Computed values

We ran DFT (r2SCAN) on S at the Σ7 (321)[-111] symmetric tilt grain boundary in fcc Rh (one solute atom per 0.81 nm²) (remark: not checked against measurements; a lower, rearranged form isn't counted; the host has moments that may be an artifact) and found that its free-surface segregation energy from a substitutional site in bulk Rh (negative if bound) (solute at its most stable site on either fracture surface) is -3.52 eV.